Calculated properties

- Ca1 Cs1 I6 U1 (space group P$\bar{3}$1c, no. 163): r2SCAN+U barycentre of the filled part of the I 5p band referenced to the valence band edge E$_{v}$ -2.37 eV
- Cs1 Sm1 Te3 Zn1 (space group Cmcm, no. 63): r2SCAN+rVV10 barycentre of the filled part of the Te 5s band referenced to the valence band edge E$_{v}$ -10.52 eV, 5p-projected electron count per Te site in the occupied bands 4.8, barycentre of the filled part of the Te 5p band referenced to the valence band edge E$_{v}$ -1.83 eV
- BaCuScS3 (space group Cmcm): DFT (r2SCAN) barycentre of the filled part of the S 3p band referenced to the valence band edge E$_{v}$ -3.14 eV
- K2 Sc1 Te4 U1 (space group P2/m, no. 10): r2SCAN+rVV10 barycentre of the filled part of the U 5f band referenced to the valence band edge E$_{v}$ -0.30 eV, 5s-projected electron count per Te site in the occupied bands 1.7, barycentre of the filled part of the Te 5s band referenced to the valence band edge E$_{v}$ -11.36 eV, 5p-projected electron count per Te site in the occupied bands 4.8, barycentre of the filled part of the Te 5p band referenced to the valence band edge E$_{v}$ -2.96 eV
- Cu2FeSiSe4 (space group I-42m): DFT (r2SCAN) barycentre of the filled part of the Se 4p band referenced to the valence band edge E$_{v}$ -3.84 eV
- Ag1 Br8 Ga2 In1 (space group P$\bar{3}$, no. 147): r2SCAN+rVV10 barycentre of the filled part of the Ga 4s band referenced to the valence band edge E$_{v}$ -7.69 eV, 4p-projected electron count per Ga site in the occupied bands 1.6, 4p-projected electron count per Br site in the occupied bands 5.3, barycentre of the filled part of the Br 4p band referenced to the valence band edge E$_{v}$ -2.09 eV
- Ag6 S8 Ta1 V1 (space group P$\bar{4}$m2, no. 115): r2SCAN+rVV10 barycentre of the filled part of the S 3p band referenced to the valence band edge E$_{v}$ -3.32 eV
- Cs4 I5 Tl1 (space group I4, no. 79): r2SCAN+rVV10 barycentre of the filled part of the I 5p band referenced to the valence band edge E$_{v}$ -0.78 eV
- Br4 I2 Tc1 Tl2 (space group C2/m, no. 12): r2SCAN+rVV10 barycentre of the filled part of the I 5p band referenced to the valence band edge E$_{v}$ -1.59 eV, 4p-projected electron count per Br site in the occupied bands 5.3, barycentre of the filled part of the Br 4p band referenced to the valence band edge E$_{v}$ -1.99 eV
- stannite Cu2HgSiTe4 (space group I-42m): r2SCAN+rVV10 barycentre of the filled part of the Te 5s band referenced to the valence band edge E$_{v}$ -11.85 eV, 5p-projected electron count per Te site in the occupied bands 4.5, barycentre of the filled part of the Te 5p band referenced to the valence band edge E$_{v}$ -3.36 eV
- SrYAgTe3 (space group P21/m): r2SCAN+rVV10 barycentre of the filled part of the Te 5p band referenced to the valence band edge E$_{v}$ -2.28 eV
- BaLaAgTe2Se (space group Cmcm): r2SCAN+rVV10 barycentre of the filled part of the La 4f band referenced to the valence band edge E$_{v}$ -1.08 eV, 5s-projected electron count per Te site in the occupied bands 1.8, barycentre of the filled part of the Te 5s band referenced to the valence band edge E$_{v}$ -10.15 eV, 5p-projected electron count per Te site in the occupied bands 4.9, barycentre of the filled part of the Te 5p band referenced to the valence band edge E$_{v}$ -1.65 eV, 4p-projected electron count per Se site in the occupied bands 4.9
- K2EuMgSb2 (space group Pmc21): r2SCAN+rVV10 barycentre of the filled part of the Sb 5s band referenced to the valence band edge E$_{v}$ -9.24 eV, 5p-projected electron count per Sb site in the occupied bands 4.5, barycentre of the filled part of the Sb 5p band referenced to the valence band edge E$_{v}$ -2.31 eV
- Br4 I2 Np1 Rb2 (space group I4/mmm, no. 139): r2SCAN+U barycentre of the filled part of the I 5p band referenced to the valence band edge E$_{v}$ -0.90 eV, 4p-projected electron count per Br site in the occupied bands 5.4, barycentre of the filled part of the Br 4p band referenced to the valence band edge E$_{v}$ -1.51 eV
- RbMgAcCl6 (space group P-31c): r2SCAN+rVV10 barycentre of the filled part of the Cl 3p band referenced to the valence band edge E$_{v}$ -0.87 eV
- LiBaAlBi2 (space group I-4m2): r2SCAN+rVV10 barycentre of the filled part of the Bi 6p band referenced to the valence band edge E$_{v}$ -2.40 eV
- U3Ni3Sb4 (space group I-43d): DFT (r2SCAN) barycentre of the filled part of the Sb 5s band referenced to the valence band edge E$_{v}$ -9.62 eV, 5p-projected electron count per Sb site in the occupied bands 3.4, barycentre of the filled part of the Sb 5p band referenced to the valence band edge E$_{v}$ -3.02 eV
- Br6 Cd1 Ge1 Li2 (space group R3, no. 146): r2SCAN+rVV10 barycentre of the filled part of the Br 4p band referenced to the valence band edge E$_{v}$ -2.06 eV
- Cu3 La1 S3 (space group P$\bar{3}$1m, no. 162): DFT (r2SCAN) barycentre of the filled part of the S 3p band referenced to the valence band edge E$_{v}$ -4.02 eV
- Mn1 S2 Sc2 Se2 (space group Cm, no. 8): DFT (r2SCAN) barycentre of the filled part of the S 3p band referenced to the valence band edge E$_{v}$ -2.94 eV
- Br5 Mn1 Sr1 Tl1 (space group C2/c, no. 15): r2SCAN+U+rVV10 barycentre of the filled part of the Br 4p band referenced to the valence band edge E$_{v}$ -1.36 eV
- Cd1 In1 P1 S1 (space group R3m, no. 160): r2SCAN+rVV10 barycentre of the filled part of the P 3p band referenced to the valence band edge E$_{v}$ -2.15 eV, 3p-projected electron count per S site in the occupied bands 5.1, barycentre of the filled part of the S 3p band referenced to the valence band edge E$_{v}$ -2.73 eV
- Br1 Cl3 H2 Sc2 (space group P3m1, no. 156): r2SCAN+rVV10 barycentre of the filled part of the Cl 3p band referenced to the valence band edge E$_{v}$ -2.99 eV
- Hf1 K2 S2 Se1 (space group Cmcm, no. 63): r2SCAN+rVV10 barycentre of the filled part of the S 3p band referenced to the valence band edge E$_{v}$ -2.30 eV